First-principles data

GGA-PBEsol run on a single Ru adatom on one layer of pseudomorphic Ru on Pt(111) (remark: not checked against measurements; a lower route may have been missed; the added element's arrangement is assumed) finished: adatom–substrate atom exchange barrier = 1.339 eV
HSE06 hybrid DFT run on m-zirconium oxide, Pb-for-Zr substitution, charge +1, spin 1/2, about C1 symmetry, nucleus: O with 1 Pb at 2.09 Å and 2 Zr at 2.09 to 2.14 Å, 2.73 Å from the atom with the most spin finished: p-orbital spin population in the atom's PAW sphere = 0.023 electrons
binary-encounter-Bethe (BEB) theory on G0W0 levels//ωB97X-D3(BJ) run on gaseous LuCl2, name: lutetium dichloride (remark: not checked against measurements) finished: electron-impact ionisation rate coefficient for Maxwellian electrons at kT = 2 eV = 5.7e-16 m³/s, electron-impact ionisation rate coefficient for Maxwellian electrons at kT = 3 eV = 3.6e-15 m³/s, electron-impact ionisation rate coefficient for Maxwellian electrons at kT = 5 eV = 2e-14 m³/s, electron-impact ionisation rate coefficient for Maxwellian electrons at kT = 10 eV = 9.1e-14 m³/s
HSE06-D3(BJ)//r2SCAN+rVV10 with a ωB97M-V cluster correction run on β-Si3N4(0001) slab covered with 6.0 F/nm² and 6.0 NH/nm², etch step (*N)2(*NH)SiF + HF(g) + NH3(g) → (*N)(*NH)SiF2 + *NH + NH3(g) (HF breaking the Si-N back bond (to *N), with NH3 as the proton's relay), 1.50 nm² supercell (remark: r2SCAN+rVV10 missed its lab check on barriers; a better way to the gas may need less) finished: maximum energy increase from any state to any later state along the reaction path, counting desorption = 1.22 eV
HSE06 hybrid DFT run on dysprosium(III) oxide [Ia-3], Ag-for-Dy substitution, substitutional site 8a, coordination number 6 with O ligands, mean bond length at the site 2.28 Å finished: nearest-neighbour Ag–O distance, charge state -1 = 2.24 angstrom, displacement of Ag from the lattice site in charge state -1 = 0.00 angstrom, nearest-neighbour Ag–O distance, charge state -2 = 2.47 angstrom, displacement of Ag from the lattice site in charge state -2 = 0.08 angstrom
DD-PBE0 on r2SCAN geometries run on an extra Ru atom in amorphous SiBCN with 8% H, charge 0, mean over cells' lowest sites (remark: not checked against measurements; the glass is a bond-switching model; the guest binds to a flaw of the glass in some cells; the glass settled further in some cells) finished: solution energy relative to an isolated Ru atom = -4.26 eV
r2SCAN+rVV10 run on Q³ α-cristobalite SiO2(101) surface (4.9 SiOH nm⁻²), band of the O-H stretch of weakly hydrogen-bonded OH bonded to Si (the higher in wavenumber of 2 such; 3 modes per cell) at the reacting site before the step O-H* + MoCl5 → O-MoCl4* + HCl, 1.6 nm² supercell (remark: such values missed their lab check in r2SCAN+rVV10; rough for a hydrogen-bonded group) finished: ν_anh (Morse estimate) = 3582 cm^-1
DFT-LDA run on perovskite-phase CaTiO3 with 2 neodymium substituted for calcium and 1 calcium vacancy for every 8 formula units, lowest-total-energy arrangement found, relaxed lattice and positions, Pmm2, c ≥ b ≥ a in pseudocubic axes (remark: not checked against measurements) finished: lattice constant a = 3.768 angstrom, unit-cell edge length b = 3.780 angstrom, c lattice parameter = 3.818 angstrom, volume per formula unit = 54.37 Å3
r2SCAN meta-GGA run on C grain boundary diffusion along the Σ9 (114)[1-10] symmetric tilt boundary in fcc Ir (remark: this method missed its lab check) finished: relative stability of substitutional C (energy above the lowest-energy C state there) = 1.26 eV, interstitial C energy relative to the most stable C site there = 0.00 eV
LC-ωPBE-D3(BJ)/SMD//B3LYP-D4 with no outer waters run on aqueous conversion of [Mo(C6H6O7)(OH)2(H2O)] (distorted octahedral, triplet, ligand bound by 1 alcohol OH and 2 carboxyl O, protonated at carboxyl O and coordinated alcohol O) to [MoO(C6H6O7)(H2O)3] (octahedral, singlet, ligand bound by 1 alcohol O and 1 carboxyl O, protonated at carboxyl O ×2), balanced by liquid water; ligand, in any protonation state: citrate (remark: not checked against measurements) finished: ΔG°(25 °C) = 23.7 kJ/mol
r2SCAN+rVV10 run on initially bare rutile GeO2(110), after adsorbing 2.8 HF per nm², 1.07 nm² cell (remark: from a provisional projection; sensitive to the slab's thickness) finished: average ICOHP of the H-O bonds for added H coordinated to 1 O = -9.10 eV, average covalent bond order ICOBI between H and O for newly added H bonded to 1 O = 0.75
ωB97M-V/SMD//B3LYP-D4 with no outer waters run on the aqueous conversion of [Ru(H2PO4)2(OH)(H2O)3] (octahedral, doublet, ligand bound by 2 phosphoryl O, protonated at phosphoryl O ×4) to [Ru(HPO4)(H2PO4)(H2O)3] (octahedral, doublet, ligand bound by 3 phosphoryl O, protonated at phosphoryl O ×3), balanced by liquid water; ligand, in any protonation state: phosphate (remark: not checked against measurements) finished: ΔG°(25 °C) = 15.2 kJ/mol